At the Boltzmann equation in PET-MAD, on a structure that the potential relaxed and DFT didn't level, Pd2PtS3 [P4_2/mmc] (temperature: 300) shows an average lattice thermal conductivity at 300 K from the Boltzmann transport equation with a machine-learned potential of 31.78 W m-1 K-1, a MLIP-BTE lattice thermal conductivity κL in the best-conducting direction at 300 K of 38.64 W m-1 K-1, a lowest directional lattice thermal conductivity at 300 K from the Boltzmann transport equation with a machine-learning interatomic potential of 18.06 W m-1 K-1, a lattice thermal conductivity anisotropy ratio κ_max/κ_min at 300 K (BTE, machine-learned potential) of 2.14, a directionally averaged lattice thermal conductivity κL of the isotopically pure crystal at 300 K from the phonon BTE with an ML potential of 34.06 W m-1 K-1 and an average phonon broadening relative to mode frequency at 300 K from the BTE with a machine-learning force field of 0.37 %.